Crystal	Symmetry	System	Theory	Theoretical band gap [eV]
Ge2N2O	Imm2	-1% biaxial strain in the (100) plane	HSE06@PBE	4.19
K2TlAs	Amm2	-	CAM-B3LYP	2.68